DFT results

rev-vdW-DF2 predicts that an adlayer of cymene on Ru(10-11) (1.59 nm² cell, cymene: p-cymene) has a work function at a coverage of 0.6 per nm² of 4.28 eV, a q_Bader per adsorbate (average, 0.6 nm⁻²) of -0.34 e, a work function at a coverage of 1.3 per nm² of 3.81 eV, a q_Bader per adsorbate (average, 1.3 nm⁻²) of -0.54 e, a work function at a coverage of 1.9 per nm² of 3.49 eV and a q_Bader per adsorbate (average, 1.9 nm⁻²) of -0.55 e.